Calculated properties

With AM05, we obtain for As₃Ga₂In₃Sb₂ in Imm2 (-1.5% uniaxial strain along [010]) a calculated band gap of 0.0 eV.

With DFT-r2SCAN, we obtain for Cd₂O₈Zr₃ in C2/m a conduction-band effective mass of 0.49 m₀.

With DFT (LDA), we obtain for NpAsSe in P4/nmm a mean atomic volume of 20 A^3/atom.

With mBEEF, we obtain for GeVW in P4/nmm a ΔEf of 0.0 eV atom⁻¹.

Calculations on Ga₂S₂SeTeZn in P1 with PBEsol+U yield a mean atomic volume of 23 A^3/atom.

Calculations on BaTi2AlO6 in Cm (+1% uniaxial strain along [001]) with DFT-r2SCAN yield a largest local spin magnetic moment μ_spin of 0.769 μ_B, a ΔE vs. the undeformed cell of 0.969 meV per atom and a uniaxial stress σ (positive in tension) of 3.053 GPa.

With mBEEF, we obtain for antiperovskite Ba₃OSn (+2.4% biaxial strain in the (110) plane) a ΔE vs. the undeformed cell of 8.319 meV per atom and a mean in-plane stress σ∥ (positive = tensile) of 1.831 GPa.

Calculations on Ba₂IrPtSb₂ in P-6m2 with DFT-PBEsol yield a bulk modulus B of 68 GPa.